First-principles data

formula, symmetry, case, theory, result
pyrite iron disulphide, -, -, r2SCAN, calculated E_g 0.7 eV
wüstite (ferrous oxide), -, -, LDA, calculated E_g 0.0 eV
Ta2ZrC3, P21/m, "(1 0 0) facet, 16.6 Å thick layer", PBEsol, electron work function 3.6 eV
InAlMg5, C2/m, -, PET-MAD-S 1.6 (machine-learned potential), B_0 45 GPa
CdAl, R-3m, -, PBEsol, lattice constant a 2.956 Å; cell parameter along the c axis 14.93 Å; density ρ 6.147 g/cm³; average nearest-neighbor distance 2.956 Å; min. internuclear distance 2.956 Å
SrPbCl4, R-3m, "(11-20) surface, 10.0 Å film", PET-OMAD-S (machine-learned potential), surface energy 0.2 J m⁻²
Ti3W3Zr2Si8, Pmm2, -, PBE, mean atomic volume 16 Å³/atom
HfNbTi2O8, Cmm2, "neutral Ti vacancy (site 2 of 2), 24-atom cell", r2SCAN, total spin magnetic moment of the cell 0.815 Bohr magnetons; maximum spin magnetic moment on a single atom 0.303 Bohr magnetons